CaSb2 [P21/m], Ga substitutional on Sb (6-fold site), 1 in 16
functional: PET-OMat-S (machine-learned potential)
energy of substitution: 0.3 eV

beta-GaInO3, Zn substitutional on Ga, 1 in 6
functional: r2SCAN
remark: doubtful: it includes the strain energy of another functional's geometry
energy of substitution: 3.3 eV

ordered Sn0.25Si0.75 [R3m], P substitutional on Si (next to 3 Si and 1 Sn), 1 in 21
functional: PBEsol
energy of substitution: 0.4 eV

GaIn3Br3 [Pm-3m], Ge substitutional on Ga, 1 in 4
functional: r2SCAN
energy of substitution: -0.2 eV

defect chalcopyrite Ga2HgS4, Al substitutional on Hg, 1 in 5
functional: SevenNet-l3i5 (machine-learned potential)
energy of substitution: -1.9 eV

hexagonal WSi2 [P6222], Ga substitutional on Si, 1 in 18
functional: PET-OMat-S (machine-learned potential)
energy of substitution: 0.3 eV

SiC [P3m1], Al substitutional on Si (site 2 of 5), 1 in 20
functional: MACE-MPA-0 (machine-learned potential)
energy of substitution: 0.6 eV

ZrHfY4O10 [Amm2], Sc substitutional on Y (site 1 of 2), 1 in 8
functional: r2SCAN
remark: doubtful: it includes the strain energy of another functional's geometry
energy of substitution: 0.3 eV